DFT results

AlP/Al0.4375Ga0.5625P on AlP(001); HSE06+SOC; ΔEc (Al0.4375Ga0.5625P relative to AlP): 0.315 eV; ΔEv (AlP relative to Al0.4375Ga0.5625P): -0.360 eV; computed bandgap of AlP: 2.250 eV; computed bandgap of Al0.4375Ga0.5625P: 2.205 eV
Si1−xGex (x = 0.40625)/Si1−xSnx (x = 0.09375) interface, (001) orientation, at the in-plane lattice constant of Si0.75Ge0.25; HSE06+SOC; ΔEc (Si0.90625Sn0.09375 relative to Si0.59375Ge0.40625): -0.169 eV; ΔEv (Si0.59375Ge0.40625 relative to Si0.90625Sn0.09375): 0.036 eV; computed bandgap of Si0.59375Ge0.40625: 0.951 eV; computed bandgap of Si0.90625Sn0.09375: 0.818 eV
GaP/AlxGa1−xP (x = 0.25) interface, (001) orientation, at the in-plane lattice constant of GaP; HSE06+SOC; ΔEc (Al0.25Ga0.75P relative to GaP): -0.139 eV; ΔEv (GaP relative to Al0.25Ga0.75P): 0.147 eV; computed bandgap of GaP: 2.218 eV; computed bandgap of Al0.25Ga0.75P: 2.226 eV
AlAs1−xPx (x = 0.5)/GaAs interface, (001) orientation, at the in-plane lattice constant of GaAs; HSE06+SOC; ΔEc (GaAs relative to AlAs0.5P0.5): 0.136 eV; ΔEv (AlAs0.5P0.5 relative to GaAs): -0.755 eV; computed bandgap of AlAs0.5P0.5: 1.923 eV; computed bandgap of GaAs: 1.304 eV
InxGa1−xAs (x = 0.5625)/InxAl1−xAs (x = 0.5625) interface, (001) orientation, at the in-plane lattice constant of In0.5625Al0.4375As; HSE06+SOC; ΔEc (In0.5625Al0.4375As relative to In0.5625Ga0.4375As): 0.457 eV; ΔEv (In0.5625Ga0.4375As relative to In0.5625Al0.4375As): 0.243 eV; computed bandgap of In0.5625Ga0.4375As: 0.586 eV; computed bandgap of In0.5625Al0.4375As: 1.286 eV
InxGa1−xAs (x = 0.5)/In0.125Al0.0625Ga0.8125As0.5Sb0.5 interface, (001) orientation, at the in-plane lattice constant of InP; HSE06+SOC; ΔEc (In0.125Al0.0625Ga0.8125As0.5Sb0.5 relative to In0.5Ga0.5As): 0.463 eV; ΔEv (In0.5Ga0.5As relative to In0.125Al0.0625Ga0.8125As0.5Sb0.5): -0.370 eV; computed bandgap of In0.5Ga0.5As: 0.652 eV; computed bandgap of In0.125Al0.0625Ga0.8125As0.5Sb0.5: 0.745 eV
La0.5Bi0.5Al0.5Lu0.5O3/KTaxNb1−xO3 (x = 0.75) interface, (001) orientation, at the in-plane lattice constant of SrTiO3; a dielectric-dependent hybrid+SOC (remark: this method failed a lab check: barrier for electrons); ΔEc (KTa0.75Nb0.25O3 relative to La0.5Bi0.5Al0.5Lu0.5O3): -1.284 eV
InxGa1−xSb (x = 0.1875)/InxAl1−xAs (x = 0.9375) interface, (001) orientation, at the in-plane lattice constant of GaSb; HSE06+SOC; ΔEc (In0.9375Al0.0625As relative to In0.1875Ga0.8125Sb): -0.713 eV; ΔEv (In0.1875Ga0.8125Sb relative to In0.9375Al0.0625As): 0.647 eV; computed bandgap of In0.1875Ga0.8125Sb: 0.425 eV; computed bandgap of In0.9375Al0.0625As: 0.359 eV
HgxZn1−xS (x = 0.25)/ZnxMg1−xS (x = 0.4375) interface, (001) orientation, at the in-plane lattice constant of Zn0.4375Mg0.5625S; HSE06+SOC; ΔEc (Zn0.4375Mg0.5625S relative to Hg0.25Zn0.75S): 0.906 eV; ΔEv (Hg0.25Zn0.75S relative to Zn0.4375Mg0.5625S): 0.727 eV; computed bandgap of Hg0.25Zn0.75S: 2.303 eV; computed bandgap of Zn0.4375Mg0.5625S: 3.936 eV
InxAl1−xSb (x = 0.9375)/InAs1−xSbx (x = 0.875) interface, (001) orientation, at the in-plane lattice constant of InSb; HSE06+SOC (remark: a layer has next to no gap); ΔEc (InAs0.125Sb0.875 relative to In0.9375Al0.0625Sb): -0.247 eV; ΔEv (In0.9375Al0.0625Sb relative to InAs0.125Sb0.875): -0.009 eV; computed bandgap of In0.9375Al0.0625Sb: 0.160 eV; computed bandgap of InAs0.125Sb0.875: -0.097 eV
KTaxNb1−xO3 (x = 0.25)/LaGaO3 interface, (001) orientation, at the in-plane lattice constant of SrTiO3; a dielectric-dependent hybrid+SOC (remark: this method failed a lab check: barrier for electrons); ΔEc (LaGaO3 relative to KTa0.25Nb0.75O3): 2.611 eV
LaLuO3/LaScO3 interface, (001) orientation, at the in-plane lattice constant of LaInO3; a dielectric-dependent hybrid+SOC (remark: this method failed a lab check: barrier for electrons); ΔEc (LaScO3 relative to LaLuO3): -0.837 eV
InxGa1−xSb (x = 0.0625)/Al0.8125Ga0.1875As0.0625Sb0.9375 interface, (001) orientation, at the in-plane lattice constant of Al0.625Ga0.375Sb; HSE06+SOC; ΔEc (Al0.8125Ga0.1875As0.0625Sb0.9375 relative to In0.0625Ga0.9375Sb): 0.547 eV; ΔEv (In0.0625Ga0.9375Sb relative to Al0.8125Ga0.1875As0.0625Sb0.9375): 0.409 eV; computed bandgap of In0.0625Ga0.9375Sb: 0.461 eV; computed bandgap of Al0.8125Ga0.1875As0.0625Sb0.9375: 1.416 eV
InxAl1−xAs (x = 0.625)/MgSe interface, (110) orientation, at the in-plane lattice constant of Zn0.4375Cd0.5625Se; HSE06+SOC (remark: this method failed a lab check: barrier for electrons); ΔEc (MgSe relative to In0.625Al0.375As): 0.597 eV
Al0.8125Ga0.1875P0.75Sb0.25/AlxGa1−xAs (x = 0.875) interface, (001) orientation, at the in-plane lattice constant of GaAs; HSE06+SOC; ΔEc (Al0.875Ga0.125As relative to Al0.8125Ga0.1875P0.75Sb0.25): 0.206 eV; ΔEv (Al0.8125Ga0.1875P0.75Sb0.25 relative to Al0.875Ga0.125As): 0.232 eV; computed bandgap of Al0.8125Ga0.1875P0.75Sb0.25: 1.527 eV; computed bandgap of Al0.875Ga0.125As: 1.965 eV
ZnS1−xSex (x = 0.8125)/Ge interface, (110) orientation, at the in-plane lattice constant of Ge; HSE06+SOC (remark: this method failed a lab check: barrier for electrons); ΔEc (Ge relative to ZnS0.1875Se0.8125): -0.026 eV
Y0.5Bi0.5Al0.5In0.5O3/CaSnO3 interface, (001) orientation, at the in-plane lattice constant of SrTiO3; a dielectric-dependent hybrid+SOC (remark: this method failed a lab check: barrier for electrons); ΔEc (CaSnO3 relative to Y0.5Bi0.5Al0.5In0.5O3): -0.719 eV
Ge/InxGa1−xP (x = 0.75) interface, (110) orientation, at the in-plane lattice constant of In0.75Ga0.25P; HSE06+SOC (remark: this method failed a lab check: barrier for electrons); ΔEc (In0.75Ga0.25P relative to Ge): 0.249 eV
InAs1−xPx (x = 0.125)/InxGa1−xAs (x = 0.25) interface, (001) orientation, at the in-plane lattice constant of InP; HSE06+SOC; ΔEc (In0.25Ga0.75As relative to InAs0.875P0.125): 0.170 eV; ΔEv (InAs0.875P0.125 relative to In0.25Ga0.75As): -0.009 eV; computed bandgap of InAs0.875P0.125: 0.447 eV; computed bandgap of In0.25Ga0.75As: 0.609 eV
GaN/InxAl1−xN (x = 0.1875) interface, (0001) orientation, at the in-plane lattice constant of In0.125Ga0.875N; HSE06+SOC; ΔEc (In0.1875Al0.8125N relative to GaN): 0.376 eV; computed bandgap of GaN: 3.040 eV; computed bandgap of In0.1875Al0.8125N: 3.666 eV
Al0.625Ga0.375N/In0.0625Al0.375Ga0.5625N on GaN(0001); HSE06+SOC; ΔEc (In0.0625Al0.375Ga0.5625N relative to Al0.625Ga0.375N): -0.488 eV; computed bandgap of Al0.625Ga0.375N: 4.310 eV; computed bandgap of In0.0625Al0.375Ga0.5625N: 3.664 eV
InxGa1−xAs (x = 0.0625)/In0.0625Ga0.9375As0.6875Sb0.3125 interface, (001) orientation, at the in-plane lattice constant of GaAs; HSE06+SOC; ΔEc (In0.0625Ga0.9375As0.6875Sb0.3125 relative to In0.0625Ga0.9375As): 0.101 eV; ΔEv (In0.0625Ga0.9375As relative to In0.0625Ga0.9375As0.6875Sb0.3125): -0.474 eV; computed bandgap of In0.0625Ga0.9375As: 1.191 eV; computed bandgap of In0.0625Ga0.9375As0.6875Sb0.3125: 0.819 eV
GaSb/CdS1−xSex (x = 0.9375) interface, (110) orientation, at the in-plane lattice constant of GaSb; HSE06+SOC (remark: this method failed a lab check: barrier for electrons); ΔEc (CdS0.0625Se0.9375 relative to GaSb): -0.688 eV
Hg0.5Mg0.5S0.5Se0.5/Cd0.125Mg0.875S0.8125Te0.1875 interface, (001) orientation, at the in-plane lattice constant of InP; HSE06+SOC; ΔEc (Cd0.125Mg0.875S0.8125Te0.1875 relative to Hg0.5Mg0.5S0.5Se0.5): 1.259 eV; ΔEv (Hg0.5Mg0.5S0.5Se0.5 relative to Cd0.125Mg0.875S0.8125Te0.1875): 0.153 eV; computed bandgap of Hg0.5Mg0.5S0.5Se0.5: 1.659 eV; computed bandgap of Cd0.125Mg0.875S0.8125Te0.1875: 3.071 eV